First-principles data

Crystal; Symmetry; Case; expt.; Theory; Remark; Result
V3W5; Im-3m; -; -; HSE06; -; energy of formation -0.1 eV per atom
RhCo2Sn; P4/mmm; -; -; PBEsol; without LO-TO splitting; top optical phonon 248 cm⁻¹
pyrochlore Lu2V2O7; -; at 9 GPa; Lu2V2O7 (pyrochlore, Fd-3m) at ambient pressure: saturation moment per atom = 0.169 μB (4.2 K); r2SCAN-L; -; net moment 0.2 μB per atom
ScPtPdZn; I-4m2; -; -; HSE06; without LO-TO splitting; top optical phonon 261 cm⁻¹